Calculated properties

- Sb10Te3 (R-3m, no. 166), biaxially strained by +1.5% in the (0001) plane: PET-OMat-S (machine-learned potential) ΔE vs. the undeformed cell 2.789 meV per atom, mean in-plane stress (negative in compression) 0.952 GPa
- cubic perovskite SrNbO3 (Pm-3m), -2.4% biaxial strain in the (001) plane: PET-OMat-S (machine-learned potential) ΔE vs. the undeformed cell 19.18 meV per atom, mean in-plane stress (negative in compression) -9.833 GPa
- B2NP (P3m1, no. 156), uniaxial strain ε = -0.5% along [1-100]: BLYP calculated Eg^dir 1.171 eV
- RuCuAg (I4mm): PBEsol crystallographic density Dx 10.93 g/cm³, average nearest-neighbour interatomic distance 2.614 angstrom, lattice parameter a 2.622 angstrom, lattice parameter c 12.05 angstrom, average nearest-neighbor distance at the 8-coordinate Ag site 2.677 angstrom
- SiO2 (P6222): r2SCAN calculated VBM–CBM gap 6.27 eV; vs observed: SiO2 (phase not stated): band gap = 9.0 eV (indirect)
- InAl2As3 (C222, no. 21), uniaxial strain ε = +0.8% along [010]: PBEsol volume per atom 24.6 Å^3/atom
- columbite titanium dioxide, uniaxial strain ε = -2% along [010]: GFN1-xTB (tight binding) (remark: doubtful) me* 3.43 m_e; vs observed: unstrained TiO2 (anatase, I41/amd): electron mass = 1 m_e (smallest effective mass, slightly oxygen-deficient)
- CsRbLiInCl6 (F-43m, no. 216): PET-MAD-S 1.6 (machine-learned potential) bulk modulus K 25 GPa